DFT results

With PBEsol, we obtain for tetragonal Ga₄BSb₅ (#119) a calculated band gap Eg of 0.00 eV.